Computed values

At the HSE level, Cu₂Sr₂Zn (C2/m, No. 12) shows an electronic density of states near the Fermi level (within about 0.4 eV) of 0.432 states/eV per atom, a G_VRH of 15.84 GPa, a VRH Young's modulus of 40.31 GPa, a νH of 0.272, a polycrystalline longitudinal sound velocity of 3.272 km s⁻¹ and a transverse sound velocity vt of the polycrystalline aggregate of 1.830 km s⁻¹. At the GGA-PBEsol level, Pb₃SSe₃Zn (Amm2, No. 38) (remark: doubtful: the gap is so narrow that the bands may be inverted) shows a mh* (harmonic average over directions) of 0.190 m_e. According to r2SCAN+D3(BJ), a neutral Ti vacancy (site 2 of 3) in Ti5NbRu6 (Immm) (24-atom cell) has an electronic density of states near the Fermi level (within about 0.4 eV) of 0.308 states/eV per atom. According to HSEsol, a neutral Au vacancy (next to 4 In and 2 Sb) in Au4In3Sb (I4/mmm) (32-atom cell) (remark: doubtful) has an electronic density of states near the Fermi level (within about 0.4 eV) of 0.307 states/eV per atom. According to r2SCAN+D3(BJ), tellurium-site bromine (Br_Te) (site 1 of 2) in Hf₄Se₈SnTe₂ (P3m1, No. 156) (sublattice concentration 1/6) has a unit cell dimension a of 3.796 Å, a c-axis lattice parameter of 31.70 Å, a mean distance between the dopant and its 3 nearest neighbours of 2.810 Å and a relative variation of the volume per atom of -0.610 %. According to r2SCAN-L, CuMgS₄Sn (Imma, No. 74) has an electronic density of states near the Fermi level (within about 0.4 eV) of 0.699 states/eV per atom. According to GGA-PBEsol, Au₈InSn₂ (C2/m, No. 12) has a unit cell dimension a of 15.09 Å, a unit-cell parameter b of 4.137 Å, a c-axis lattice parameter of 6.813 Å, a volumetric mass density of 15.68 g/cc, a nearest-neighbor distance averaged over all atoms of 2.880 Å and a conventional-cell β of 106.2 degrees. According to r²SCAN, a (101)-oriented surface of IrNb₅Rh₄ (P4/mmm, No. 123) (slab thickness = 5.6 Å) has an electronic density of states near the Fermi level (within about 0.2 eV) of 0.956 states/eV per atom.